First-principles data

Formula & Symmetry & Case & Theory & Remark & Result \\
\hline
wurtzite gallium mononitride & - & defect pair of Ge on the Ga site and Mn on the Ga site (GeGa–MnGa), charge 0, spin 5/2, about C1 symmetry, nucleus: Mn with 4 N at 2.06 to 2.11 Å, part of the defect and with the most spin & DD-PBE0 on HSE06 geometries & not checked against measurements & e²Qq/h (⁵⁵Mn) 16.6 MHz \\
BN & F-43m & Mn on B's site, charge -1, spin 5/2, about Td symmetry, nucleus: Mn with 4 N at 1.86 Å, part of the defect and with the most spin & DD-PBE0 on HSE06 geometries & not checked against measurements & e²Qq/h (⁵⁵Mn) 0.00 MHz \\
hexagonal lanthanum sesquioxide & P-3m1 & Mn on the La site (MnLa), charge -1, spin 5/2, about C3v symmetry, nucleus: Mn with 4 O at 2.08 to 2.15 Å, part of the defect and with the most spin & PBEsol on HSE06 geometries & not checked against measurements & e²Qq/h (⁵⁵Mn) 39.2 MHz \\
anatase titanium(IV) oxide & - & Mn on the Ti site (MnTi), charge +1, spin 2, about Cs symmetry, nucleus: Mn with 6 O at 1.84 to 1.94 Å, part of the defect and with the most spin & DD-PBE0 on HSE06 geometries & not checked against measurements; a lower, rearranged state exists; a state with opposed spins is lower; the ground state is unsure & e²Qq/h (⁵⁵Mn) 8.72 MHz \\
wurtzite aluminium nitride & - & Mn on the Al site (MnAl), charge 0, spin 2, about C3v symmetry, nucleus: Mn with 4 N at 1.91 to 1.99 Å, part of the defect and with the most spin & PBEsol on HSE06 geometries & not checked against measurements & e²Qq/h (⁵⁵Mn) 106 MHz \\
c-elemental silicon & - & defect pair of Ga on a lattice site and Mn in an interstitial position (Ga_Si–Mn_i), charge 0, spin 2, about Cs symmetry, nucleus: Mn with 9 Si at 2.45 to 2.80 Å and 1 Ga at 2.49 Å, part of the defect and with the most spin & HSE06 hybrid DFT & not checked against measurements & e²Qq/h (⁵⁵Mn) -29.4 MHz; EFG asymmetry parameter η 0.29 \\